Computed values

- tetragonal V-W-Pd compound V$_5$W$_4$Pd [P4/mmm]: r2SCAN meta-GGA volume magnetization μ$_{0M}$ 0.13 T, spin polarisation at the Fermi level 32 %
- Tl2AlCr2S6 [C2/m]: r2SCAN meta-GGA volume magnetization μ$_{0M}$ 0.27 T, spin polarisation at the Fermi level 60 %
- monoclinic Rb$_3$LaCe$_2$S$_6$ (rubidium lanthanum cerium sulfide) [C2/m]: r2SCAN+rVV10 volume magnetization μ$_{0M}$ 0.065 T
- weberite-type Na$_2$NiCrF$_7$: r2SCAN+U volume magnetization μ$_{0M}$ 0.086 T
- rhombohedral Co$_2$Fe$_3$Nb(PO$_4$)$_6$ [R3]: r2SCAN+U volume magnetization μ$_{0M}$ 0.026 T
- tetragonal La$_2$Y$_2$CBi$_2$ [I4/mmm]: r2SCAN+rVV10 volume magnetization μ$_{0M}$ 0.066 T, spin polarisation at the Fermi level 25 %
- HgTi2I6 [C2/m]: r2SCAN+U+rVV10 volume magnetization μ$_{0M}$ 0.062 T
- tetragonal Hf-Co-Cu compound HfCo$_2$Cu [P4/mmm]: r2SCAN meta-GGA volume magnetization μ$_{0M}$ 0.19 T, spin polarisation at the Fermi level -86 %
- monoclinic Mn$_4$O$_7$F [P2$_1$]: r2SCAN+U volume magnetization μ$_{0M}$ 1.32 T, spin polarisation at the Fermi level 100 %
- KCuMnCl5 [C2/c]: r2SCAN+U+rVV10 volume magnetization μ$_{0M}$ 0.24 T
- tetragonal Ta-Cr compound Ta$_2$Cr [I4/mmm]: r2SCAN meta-GGA volume magnetization μ$_{0M}$ 0.10 T, spin polarisation at the Fermi level -36 %
- Y8RuCu2 [C2/m]: r2SCAN meta-GGA volume magnetization μ$_{0M}$ 0.019 T, spin polarisation at the Fermi level 7 %